PtSeS on HfS2 by HSE06 with r2SCAN's spin-orbit shift => theoretical lower sheet's gap 2.01 eV, theoretical upper sheet's gap 2.11 eV